compound, symmetry, experiment, theory, heat of formation [eV per atom]
cubic AuIn2, "Fm-3m, #225", formation enthalpy = -18 kcal/mol (298.15 K), r²SCAN, -0.31
monoclinic CsLuO2, "C2/c, #15", -, r²SCAN, -2.62
orthorhombic CrTh2N3, "Immm, #71", -, r2SCAN+rVV10, -1.68
NaAcO2, R-3m, -, HSE06, -2.56
Ti2TcSi6, I4/mmm, -, r²SCAN, -0.41
beta-tin(II) fluoride, "P212121, #19", "SnF2 (monoclinic, C2/c): formation enthalpy = -649 kJ/mol", rev-vdW-DF2, -2.36
orthorhombic BiI2Br, "Immm, #71", -, r2SCAN+rVV10, -0.57
monoclinic mercurous oxide, "P21/m, #11", -, rev-vdW-DF2, -0.20
rhombohedral BiBO, "R3, #146", -, HSE06, -2.18
tetragonal LiSrFe4P4, "P4/mmm, #123", -, PBEsol, -0.80
trigonal KLiCd2As2, "P-3m1, #164", -, r²SCAN, -0.52
rhombohedral Ti6NbMo, "R-3m, #166", -, r²SCAN, 0.04
B2 SrCd, -, -, r²SCAN, -0.34
NaMnSb, P4/nmm, -, r²SCAN, -0.52
hexagonal NaYPt2As2, "P63/mmc, #194", -, r²SCAN, -0.95
tetragonal Ti2RhIr, "P4/mmm, #123", -, r²SCAN, -0.87